At the HSE level, FePt$_{2}$ (P6$_{3}$/mmc) shows a density of electronic states g(E) within roughly 0.2 eV on either side of the Fermi level of 0.363 states/eV per atom, a DOS spin polarization near E$_{F}$ of -31.48 % and a maximum site-projected spin moment of 3.663 μ_B.
At the GGA-PBEsol level, the (001) surface of TaRu2 (I41/amd) (18.0 Å film) shows a density of electronic states g(E) within roughly 0.2 eV on either side of the Fermi level of 0.933 states/eV per atom.
According to r²SCAN, a (111)-oriented surface of ScRh$_{3}$ (Pm-3m) (thickness t = 9.0 Å) has a density of electronic states g(E) within roughly 0.2 eV on either side of the Fermi level of 0.831 states/eV per atom.
At the HSE level, a (11-20)-oriented surface of LaPtPdIn (R3m) (thickness t = 9.2 Å) shows a density of electronic states g(E) within roughly 0.2 eV on either side of the Fermi level of 0.508 states/eV per atom.
At the BEEF-vdW level, WIr5Al4 (P4/mmm) shows a density of electronic states g(E) within roughly 0.2 eV on either side of the Fermi level of 0.265 states/eV per atom.
According to DFT-LDA, Pd$_{6}$SnTe$_{2}$ (P-62m) has a density of electronic states g(E) within roughly 0.2 eV on either side of the Fermi level of 0.431 states/eV per atom.
At the GGA-PBEsol level, a (001) film of Mn3P (about 9 Å thick, with Fe for the outermost Mn) (remark: doubtful) shows a density of electronic states g(E) within roughly 0.2 eV on either side of the Fermi level of 0.895 states/eV per atom, a DOS spin polarization near E$_{F}$ of -3.13 % and a maximum site-projected spin moment of 2.624 μ_B.
At the r²SCAN level, a (010)-oriented surface of Nb$_{2}$C (Pnma) (thickness t = 9.2 Å) shows a density of electronic states g(E) within roughly 0.2 eV on either side of the Fermi level of 0.518 states/eV per atom.
At the r²SCAN+SOC level, Mg$_{3}$Ir$_{2}$PtIn$_{3}$ (P-62m) shows a density of electronic states g(E) within roughly 0.2 eV on either side of the Fermi level of 0.425 states/eV per atom.
At the HSEsol level, a (11-20)-oriented surface of Co$_{4}$Pd (R-3m) (thickness t = 8.9 Å) (remark: doubtful: the cells may be in different spin or electronic states, so their differences needn't come from the stated change) shows a density of electronic states g(E) within roughly 0.2 eV on either side of the Fermi level of 0.252 states/eV per atom, a DOS spin polarization near E$_{F}$ of -12.53 % and a maximum site-projected spin moment of 2.346 μ_B.
At the HSE level, the (110) surface of Ru2Ir3Zn (P4/mmm) (7.6 Å film) shows a density of electronic states g(E) within roughly 0.2 eV on either side of the Fermi level of 0.717 states/eV per atom.
According to SG4, a (10-10)-oriented surface of ZrCu$_{2}$Ga (P6$_{3}$/mmc) (thickness t = 10.8 Å) has a density of electronic states g(E) within roughly 0.2 eV on either side of the Fermi level of 0.485 states/eV per atom.